Density: theory against experiment

### NH4F (P63mc)
| source | value | notes |
|---|---|---|
| PBE | 0.99 g/cm³ | calculated |
| PBEsol | 1.027 g/cm³ | calculated |
| r²SCAN | 1.011 g/cm³ | calculated |
| lab | 1.009 g/cm³ | solid, 298 K, hexagonal |

### CaPtF6 (R-3)
| source | value | notes |
|---|---|---|
| r²SCAN | 4.95 g/cm³ | calculated |
| r2SCAN+U | 4.95 g/cm³ | calculated |
| PBE | 4.41 g/cm³ | calculated |
| lab | 4.86 g/cm³ | LiSbF6 type, powder |

### vacancy-ordered double perovskite K2PtBr6 (Fm-3m)
| source | value | notes |
|---|---|---|
| LDA | 5.016 g/cm³ | calculated |
| PBE | 4.235 g/cm³ | calculated |
| lab | 4.66 g/cm³ | 297 K |

### AgOCN (P21/m)
| source | value | notes |
|---|---|---|
| r²SCAN | 4.19 g/cm³ | calculated |
| rVV10 | 4.135 g/cm³ | calculated |
| r2SCAN+D4 | 4.37 g/cm³ | calculated |
| lab | 4.09 g/cm³ | cyanate |
| lab | 4 g/cm³ | 293 K |

### K3As (P63/mmc)
| source | value | notes |
|---|---|---|
| vdW-DF3-opt2 | 2.19 g/cm³ | calculated |
| PBEsol | 2.183 g/cm³ | calculated |
| LDA | 2.341 g/cm³ | calculated |
| lab | 2.14 g/cm³ | hexagonal, calculated from crystal structure |

### rhombohedral NdAlO3
| source | value | notes |
|---|---|---|
| PBEsol | 6.987 g/cm³ | calculated |
| HSE06 | 6.9 g/cm³ | calculated |
| r²SCAN | 6.86 g/cm³ | calculated |
| lab | 6.89 g/cm³ | perovskite, from unit-cell volume |
| lab | 7030 kg/m³, or 7.03 g/cm³ | - |

### ZnAs2O4 (P21/c)
| source | value | notes |
|---|---|---|
| r²SCAN | 4.53 g/cm³ | calculated |
| r2SCAN+D4 | 4.66 g/cm³ | calculated |
| r2SCAN+rVV10 | 4.7 g/cm³ | calculated |
| lab | 4.62 g/cm³ | leiteite, single crystal |

### Mg6Cu16Si7 (Fm-3m)
| source | value | notes |
|---|---|---|
| r²SCAN | 5.81 g/cm³ | calculated |
| r2SCAN+rVV10 | 5.86 g/cm³ | calculated |
| PBEsol | 5.85 g/cm³ | calculated |
| lab | 5.57 g/cm³ | Th6Mn23 type |